Calculated properties

r2SCAN predicts that Al₃Ga₂InSb₄P₂ (space group P1) has a formation energy of -0.30 eV per atom.